Calculated properties

compound; case; functional; remark; electron affinity [eV]
BiSbS3; 2D sheet; PBE0@PBE; -; 4.82
hafnium diselenide (HfSe2); 2D sheet, at the lattice parameters of HfS2; HSE06 hybrid DFT; -; 4.88
gallium telluride (GaTe); 2D sheet; DFT (PBEsol); -; 3.82
Sn2GeMgO4; 2D sheet, uniaxial strain of +0.8% parallel to the shortest primitive vector; r2SCAN+rVV10; doubtful; 2.12
ZrSn3S8; 2D sheet; WC; -; 6.04
Mo3Se2S4; 2D sheet; r2SCAN meta-GGA; -; 4.25
tungsten disulfide (WS2); 2D sheet; HSE06 hybrid DFT; -; 3.58
MoSTe; 2D sheet; AM05; doubtful; 3.31
W2Se3S; 2D sheet; DFT (PBEsol); doubtful; 3.74
tungsten ditelluride (WTe2); 2D sheet; SCAN; -; 3.61
InSbSe2Te; 2D sheet; r2SCAN meta-GGA; doubtful; 5.02
ZrTi3S8; 2D sheet; DFT (PBE); -; 5.71
SnGeSeTe; 2D sheet, uniaxially strained in-plane by +1.6%, normal to a shortest lattice vector, remaining dimensions unchanged; PBE+D3(BJ); doubtful; 3.48
cobalt bromide (CoBr2); 2D sheet, isotropic in-plane strain of +1.5%; MS2; -; 5.04
antimony(III) telluride (Sb2Te3); 2D sheet; HSE06 hybrid DFT; -; 4.31
Pb3SO6; 2D sheet; PBE0@PBE; -; 2.63
W2Se3Te; 2D sheet, isotropic in-plane strain of -1%; HSE06 hybrid DFT; doubtful; 3.57
Sb2S3; sheet, -1% biaxial strain in its plane; HSE06 hybrid DFT; -; 4.75
SnSiS2Se2; 2D sheet, at the lattice parameters of SnGeS2Se2; r2SCAN meta-GGA; doubtful; 5.95
WMo3S8; 2D sheet, uniaxial strain of +4.5% parallel to the shortest primitive vector, no Poisson relaxation; DFT (PBEsol); -; 4.49
AgBP2S6; 2D sheet, isotropic in-plane strain of -0.75%; DFT (PBEsol); -; 4.51
In6Se5S; 2D sheet; r2SCAN+D3(BJ); -; 4.24
aluminum nitride (AlN); 2D sheet; PW91; -; 2.49
SnO; sheet, +1% uniaxial strain in its plane, at right angles to a shortest lattice vector; rSCAN; doubtful: it relaxed to a cell whose proportions differ from the given one's by over 8%; 2.82
ScFeCl6; 2D sheet, isotropic in-plane strain of +2%; HSE06 hybrid DFT; -; 5.62
ScTeCl; 2D sheet, uniaxial strain of -1% parallel to the shortest primitive vector; DFT (PBEsol); -; 4.96
SnBiSbTe4; sheet, +3% uniaxial strain in its plane, at right angles to a shortest lattice vector; DFT-LDA; -; 4.87
HfSnS4; sheet; BLYP; -; 6.07
BaPbSn2F8; sheet; PBE+D3(BJ); -; 1.65
CaH2O2; 2D sheet, at the lattice parameters of CdH2O2; HSE06 hybrid DFT; -; 0.85
indium monoselenide (InSe); 2D sheet, isotropic in-plane strain of +2%; PBE0@PBE; -; 4.32
In4Se3S; sheet; WC; doubtful; 4.48